r2SCAN run on Σ5(210) GB in Cu with interstitial O at site 1 finished: excess volume = 0.703 Å, RA = 1.255 fΩ m²
BEEF-vdW (Quantum ESPRESSO, free layers: 2, layers: 4) run on O* on +1%-strained Ir_ML/Ru/Ir(111) finished: oxygen adsorption energy (θ = 1/4 ML) = -1.39 eV, change in work function at a coverage of 1/4 monolayer = 0.15 eV
LDA (SIESTA, on a learned potential's structure, basis: double-ζ polarised, transmission mesh ang: 130) run on Cu Σ5(210) STGB finished: RA = 0.145 fΩ m²
r2SCAN run on sulfur replacing silicon at site 1 (surrounded by 1 Hf and 4 Si) in atomic plane 1 of sample 4 of an amorphous Hf0.50Si0.50 contact on silicon finished: dopant-induced volume change ΔV = 4.77 Å^3, residual energy E_res after removing the dopant = 0.24 eV, absolute value of the volume change that persists after the dopant is removed = 1.3 Å^3
HSE06 (PySCF) run on SiH(OH) insertion into H3Si-Br finished: energy of reaction = -194.94 kJ/mol
HSE06 + spin-orbit coupling run on substitutional Al on Si site 1 (2 Ge and 2 Si neighbours) in plane 2 of the a-Ti0.50(Si,Ge)0.50/Si0.5Ge0.5 contact (wide sample 7) finished: E_seg relative to the bulk = -0.92 eV, ΔΦBn = 0.141 eV
r²SCAN (VASP, on a learned potential's structure, repeats: 2x2x1, spin orbit: False) run on O–Si(IV)–O diffusion step for gallium at the model E interface between Si(110) and SiO2 (around site 18, Si–O–Si angles of 146° and 124°) in a cell carrying charge +1 finished: E_f (relative to the atom in c-Si and the same-charge host) = 3.00 eV
HSE06 + spin-orbit coupling run on Al for Si in plane 3 (site 1, with 4 Si as neighbours) at a contact of amorphous Ti0.50Si0.50 on Si, sample 14 (remark: the film changed) finished: E_seg relative to the bulk = -1.52 eV, ΔΦBn = 0.449 eV
a tunnelling model on HSE06 + spin-orbit coupling run on P for Ge in the film (site 6, with 7 Ti and 2 Si as neighbours) at a contact of amorphous Ti0.62(Si,Ge)0.38 on Si0.5Ge0.5, sample 4 finished: log₁₀(ρc in Ω·cm²) = -8.68
HSE06 (VASP, on a learned potential's structure, mesh: 2) run on S jump along Si(0)-Si(II)-O in model B of the Si(001)–SiO2 interface strained by -1.5% (entry no. 55, Si-Si distance 2.36 Å, Si-O-Si angle 153°) finished: diffusion barrier = 3.26 eV
r²SCAN (our DFT code, on VASP's structure, k points: 4, spin orbit: False) run on amorphous Ti0.62(Si,Ge)0.38 contact on Si0.5Ge0.5 (sample 3) with Sn in place of the plane-1 Si atom at site 1 (adjacent to 3 Ti, 2 Ge and 1 Si) finished: E_seg relative to the bulk = -0.37 eV, ΔΦBn = -0.06 eV
r²SCAN (VASP, on a learned potential's structure, mesh: 2) run on boron diffusion step along an O-Si⁴⁺-O unit in the amorphous SiO2 network (structure B, around site 1, 117° and 130° Si-O-Si bridges) finished: formation energy with respect to the atom in crystalline silicon = 4.13 eV
HSE06 + spin-orbit coupling run on C-doped a-Ti0.33(Si,Ge)0.67/Si0.5Ge0.5 contact (sample 2, dopant on Ge site 3 in plane 1, next to 1 Ti, 2 Ge and 1 Si) finished: E_seg relative to the bulk = 0.56 eV, ΔΦBn = 0.02 eV
the mean of r²SCAN and BEEF-vdW run on O adsorbed on monolayer Mo on Os(0001) under +0.8% strain finished: oxygen adsorption energy (θ = 1/4 ML) = -4.41 eV, ΔE_swap of the top two layers with O adsorbed = 0.68 eV per atom
r²SCAN (VASP, four layers) run on O on Re(0001) under +3% strain finished: oxygen adsorption energy (θ = 1/4 ML) = -3.94 eV
HSE06 (VASP, on relaxed structures, hybrid on mesh: True) run on Si hop via Si0–Si2+–O at the (001) Si/SiO2 interface (model A, entry 22, d_Si–Si = 2.38 Å, θ_Si–O–Si = 139°) finished: formation energy with respect to the atom in crystalline silicon = 3.93 eV
a tunnelling model on HSE06 + spin-orbit coupling run on S for Si in the film (site 1, with 2 Ti and 2 Si as neighbours) at a contact of amorphous Ti0.50Si0.50 on Si, wide sample 9 finished: log₁₀(ρc in Ω·cm²) = -9.12
LDA (CP2K, unrelaxed, basis: double-ζ polarised, grid ry: 600, mesh ang: 28, reach ang: 12, transmission mesh ang: 130) run on Σ9(221) GB in Mo (model 2) finished: RA = 0.953 fΩ m²
HSE06 + spin-orbit coupling run on in-film P-on-Si substitution with 2 Ti and 2 Si neighbours at the a-Ti0.50Si0.50-on-Si contact (site 1, wide sample 9) finished: E_seg relative to the bulk = -1.02 eV, ΔΦBn = -0.046 eV
r²SCAN (VASP, on a learned potential's structure, cutoff ev: 450, mesh ang: 32, semicore: True) run on (10-14) grain boundary in Ru with interstitial C at site 1 finished: energy of segregation per defect = -1.63 eV
r²SCAN (CP2K, relaxed, arrangements: 3, force limit: 0.03, spin orbit: False, test path: True) run on atom of arsenic migrating across linkage 5 (Si²⁺-O-Si⁴⁺, bond angle of 130 degrees) at the +0.5%-strained model A interface between Si(111) and SiO2 finished: diffusion barrier = 0.95 eV
HSE06 + spin-orbit coupling run on selenium replacing silicon at site 2 (surrounded by 2 Ti and 3 Si) in atomic plane 1 of sample 13 of an amorphous Ti0.50Si0.50 contact on silicon finished: E_seg relative to the bulk = -1.52 eV, ΔΦBn = -0.171 eV
kinetic Monte Carlo on r²SCAN (VASP, hop ceiling: 10) run on chemisorbed O on 1 ML Rh/Ir(111) after dosing 1000 L of O2 at 280 K finished: oxygen coverage θO = 0.50 ML
HSE06 (CP2K, on relaxed structures, arrangements: 3) run on P atom moving along an interfacial Si(III)-O-Si(III) unit in Si(110)/SiO2 (structure C, across site 19, Si-O-Si = 138°) finished: site energy difference (final site minus initial site) = 0.130 eV
r²SCAN (VASP, on a learned potential's structure, cutoff ev: 450, mesh ang: 45) run on Cu Σ19(331) GB with S substituting for Cu at the open site in the 2× supercell finished: energy of segregation per defect = -0.78 eV, grain boundary formation energy = 0.47 J m-2
r²SCAN (our DFT code, on a learned potential's structure, mesh ang: 24) run on W Σ9(114) GB + O (interstitial, site 1) finished: energy of segregation per defect = -2.28 eV
r²SCAN (CP2K, on a learned potential's structure, transmission mesh ang: 130) run on a Σ13(320) grain boundary in Mo with C in hole 1 finished: RA = 0.695 fΩ m²
r2SCAN run on a Σ13(510) grain boundary in Mo with S in hole 3 finished: excess volume = 0.561 Å, RA = 0.971 fΩ m²
r²SCAN (VASP, free layers: 2, k points: 12, layers: 4) run on O2 on 3/4 ML O/Rh(111) under -2% lattice strain finished: E_act (O2 diss.) = 1.14 eV, energy change on dissociative chemisorption of O2 = -0.42 eV, work function Φ before O2 reaches the surface = 6.62 eV
HSE06 (our DFT code, free layers: 2, layers: 7, spin orbit: False) run on oxygen on Ir(111) (remark: may be unconverged) finished: change in work function at a coverage of 1/4 monolayer = 0.48 eV
LDA (CP2K, on a learned potential's structure, mesh ang: 28, transmission mesh ang: 130) run on a (10-14) grain boundary in Ru finished: RA = 0.606 fΩ m²
LDA (VASP, mesh ang: 32) run on a Σ3(111) grain boundary in Co with C in hole 1, in a 4-fold cell finished: energy of segregation per defect = 0.16 eV, grain boundary formation energy = 0.0400 J m-2